First-principles data

1. Ir2Si [Pnma], Sn at the Si position (SnSi), 1/8 substitution: PBEsol substitution energy 2.3 eV
2. Mo2Hg2O7 [P-1], W at the Mo position (WMo) (site 1 of 2), 1/8 substitution: r²SCAN+rVV10+SOC (remark: doubtful: it includes the strain energy of another functional's geometry) substitution energy -0.7 eV
3. monoclinic wolframite NbScO4, Ru at the Sc position (RuSc), 1/4 substitution: SOGGA (remark: doubtful: it includes the strain energy of another functional's geometry) substitution energy 7.9 eV
4. stannite HgCu2GeS4, Pd at the Cu position (PdCu), 1/8 substitution: PET-OMat-S (machine-learned potential) substitution energy 0.8 eV